{"formula": "Ca₂Pt₃Sn₅", "sg": "Cmc2₁", "xc": "linear response in r2SCAN", "electron-phonon coupling λ": 0.26}
{"formula": "ordered Hf₁.₅Zr₀.₅N", "sg": "Pm", "xc": "r²SCAN", "volume [Å³/atom]": 15}
{"formula": "ordered AgIn₀.₅Ga₀.₅S₂(001) surface", "sg": "I4̄2m", "xc": "r²SCAN", "ionization energy [eV]": 5.3}
{"formula": "ZnSiAsP", "sg": "Cc", "xc": "r2SCAN+rVV10", "net moment [μB/atom]": 0.0}
{"formula": "β-GaSe", "sg": "P63/mmc", "xc": "HSE06, with r2SCAN's spin-orbit correction", "theoretical band gap in the photodiode [eV]": 1.86}
{"formula": "Ba4CaCu2V4F28", "sg": "C2", "xc": "r2SCAN+U", "remark": "the magnetic order is undecided", "largest atomic moment [μB]": 1.50, "magnetisation [T]": 0.08, "lead of parallel spins over the best other order [meV per magnetic atom]": -16}
{"formula": "RbPSe₃", "sg": "P3₁21", "xc": "derived from AMSET without the carriers' screening of phonons (r2SCAN's bands fitted to HSE06's, with spin-orbit coupling), and from the phonons' Boltzmann equation (r2SCAN+rVV10)", "peak figure of merit with holes at 900 K for the lattice scaled from 300 K": 0.85}
{"formula": "Ta₆O(010) surface", "sg": "C2/m", "xc": "r²SCAN", "surface energy [J/m2]": 2.3}